r²SCAN+rVV10//rev-vdW-DF2 run on H2 on Al/Ni-terminated NiAl(110) (remark: the same calculation in rev-vdW-DF2 missed its lab check) finished: E_ads (negative if bound) = -0.04 eV